## single Pb atom on free-standing ML 1H-MoSe2 with a pair of nearest-neighbour vacant Se columns
HSE06+rVV10 on r2SCAN+rVV10 geometries results
remark: not checked against measurements; leaving the opening costs more
activation energy for penetration of the sheet from the site where it lands: 1.37 eV

## one Sc atom on free-standing pristine monolayer 1T-HfS2
RPBE on r2SCAN+rVV10 geometries results
remark: not checked against measurements; assumes that the spin changes freely
activation energy for penetration of the sheet from the site where it lands: 2.99 eV

## single Ca atom on freestanding 1T-TiS2 monolayer with two S vacancies at nearest sites on opposite faces
rev-vdW-DF2 on r2SCAN+rVV10 geometries results
remark: not checked against measurements; the empty opening is metastable; the highest hop lies on one face, not in the crossing; assumes that the spin changes freely
activation energy for penetration of the sheet from the site where it lands: 1.50 eV

## single V atom on free-standing monolayer 1H-TaS2 with one S of the top layer substituted by O
rev-vdW-DF2 results
remark: not checked against measurements
top-to-bottom penetration barrier (Eb) from the as-landed adsorbed state: 2.71 eV
through-sheet diffusion barrier from below, starting at the landing site: 2.50 eV